| formula | symmetry | theory | lowest q = 0 optical phonon frequency ν_opt (minus sign if imaginary) [1/cm] |
|---|---|---|---|
| BiSb3P4Se4 | P1 | rVV10 | 27.07 |